Calculated properties

We ran HSE12s on PdB₂F₈ in #12 (remark: doubtful: a missing or small moment may come from starting with too little spin, or none) and found that its computed bandgap is 3.28 eV. We ran HSE06 hybrid DFT on intermetallic Ru₄RhNi in #156 (pressure: 7.5 GPa) and found that its computed bandgap is 0.00 eV. We ran HSE06 hybrid DFT on intermetallic DyIrAl₂ in #63 (constrained to the DyNiAl₂ lattice) and found that its computed bandgap is 0.00 eV. We ran LDA (VWN) on Ge₆Se₅Te in #12 (remark: doubtful: the gap is so narrow that the bands may be crossed or inverted) and found that its computed bandgap is 0.04 eV. When intermetallic W₂Mo₅ in #139 is calculated with DFT-LDA, the computed bandgap is 0.00 eV. We ran PBEsol+D3(BJ) on CH₃Cl₃Sn in #62 and found that its computed bandgap is 3.88 eV. We ran WC on barium calcium bismuth bromide (BaCaBiBr) in #166 (-4.5% [11̄00] uniaxial strain) and found that its computed bandgap is 1.75 eV. When intermetallic Zr₄PtIn₂Ga in #107 is calculated with r2SCAN meta-GGA, the computed bandgap is 0.00 eV. When intermetallic Co₃Zn₄ in #166 is calculated with HISS, the computed bandgap is 0.00 eV. When yttrium oxytelluride in #139 is calculated with HSE06 hybrid DFT, the computed bandgap is 1.68 eV. When intermetallic Ni₄AgPdSn₈ in #12 is calculated with r2SCAN meta-GGA, the computed bandgap is 0.00 eV. We ran SCAN+rVV10 on TiZrSe₂S₂ in #10 (+1.5% (100) biaxial strain, out-of-plane dimension fixed) and found that its computed bandgap is 0.49 eV. When intermetallic Fe₅Co₂Pt in #160 (+3% biaxial strain parallel to (0001)) is calculated with HSE06 hybrid DFT, the computed bandgap is 0.00 eV. We ran r2SCAN meta-GGA on CoNi2Hg in P4/mmm (on the lattice of CoNi2Zn) and found that its computed bandgap is 0.00 eV. We ran N12-SX on tungsten(VI) chloride in #148 (+4.5% shear, axes [11̄00] and [112̄0]) and found that its computed bandgap is 2.85 eV. When C6H14Cl2N2O2Zn in P-1 (at 3 GPa) is calculated with rVV10, the computed bandgap is 4.03 eV.